InGaZnO4 (space group P2/m), Sn on Ga's site next to interstitial O, Ga and Zn ordered in rows, charge 0, spin 1/2, about C1 symmetry, nucleus: Zn with 5 O at 1.94 to 2.14 Å, 2.14 Å from the atom with the most spin, mean of 2 alike by HSE (remark: this charge is never the stable one; the isotropic part lacks core polarization) → a_iso(⁶⁷Zn) -24.5 MHz, ⁶⁷Zn anisotropic hyperfine constant b (A∥ = a + 2b) 0.81 MHz